DFT results

Task: estimate the r²SCAN+rVV10 result for the reaction Ga(CH3)3(g) → Ga(CH3)2* + CH3* (dissociative adsorption; Ga(CH3)2 goes to the Si rest atom and CH3 to the Si adatom) at an adatom and the nearest rest atom (bare Si and bare Si) on clean Si(111)-2×2 with adatoms (1.54 nm² cell).
Answer: TS bond length of the new Ga-Si bond 2.53 angstrom, TS bond length of the new C-Si bond 2.53 angstrom, TS bond length of the scissile Ga-C bond 2.17 angstrom and lower bound on the imaginary frequency of the transition state 306 1/cm